{"compound": "rhombohedral BaAlBTiO6", "space_group": "R3", "method": "GGA-PBE", "remark": "doubtful: the cell and its end members may not have kept one structure", "energy of mixing from BaB2TiO6 and BaAl2TiO6 in the R-3 structure [meV/atom]": 62.61}